{"compound": "freestanding (101)-oriented tetragonal ZrO₂ (P42/nmc) thin film with a thickness of 6 cation layers", "system": "indexed on a 3.6 × 3.6 × 5.2 Å cell, with 2 H2O taken up on each face, doped with 2 N for O and 1 O vacancy per 45 Å² cell, dopants in the second cation layer", "method": "one-shot HSE06 on r²SCAN+rVV10 orbitals and geometries", "remark": "not checked against measurements; includes a lasting rearrangement of the host; sensitive to the arrangement of H; the k-mesh can miss a band edge", "ionisation energy (face near the dopants) [eV]": 6.44, "ionisation energy (far face) [eV]": 6.97, "electron affinity (face near the dopants) [eV]": 1.53, "electron affinity (far face) [eV]": 2.06, "calculated band gap (counting any surface states) [eV]": 4.92}